DFT results

compound  method  lowest q = 0 optical phonon frequency ν_opt (minus sign if imaginary) [cm-1]
MAX-phase Nb₂GeC  r²SCAN  104.3